Calculated properties

1. amorphous SiO2 with 4.1 OH per nm², band of the bend of OH bonded to Si (the lower in wavenumber of 2 such; 2 modes per cell) at the reacting site before the step O-H* + O-HfCl3* → (O)2HfCl2* + HCl (earlier: HfCl4 binds at O-H and loses Cl as HCl), 1.5 nm² cell: r2SCAN+rVV10 (remark: one small patch, and a learned potential made the glass) share of the named motion in the band 67 %
2. H-terminated Si(001)-(2×1), band of the wag of BH2 bonded to two Si (mixed with the antisymmetric Si-B stretch of BH2 bonded to two Si; one mode per cell) at the reacting site after the step BH3(g) + H* → BH2* + H2(g) (at a surface Si atom), supercell cross-section 2.4 nm²: r2SCAN+rVV10 (remark: other bonds also changed, which the equation doesn't show; the product may have lower forms) share of the named motion in the band 48 %
3. clean Mo(110) surface, band of the up-and-down vibration of H bonded to three Mo (mixed with the in-plane vibration of H bonded to three Mo; one mode per cell) at the reacting site after the step AlHMe2 → AlMe2* + H*, supercell cross-section 1.1 nm²: r2SCAN+rVV10 (remark: the product may have lower forms) share of the named motion in the band 61 %